DFT results

ordered Hf₀.₆Ti₀.₄S₂ [C2/m] by r²SCAN+D3(BJ) (remark: doubtful) -> mean electron mass 0.84 electron masses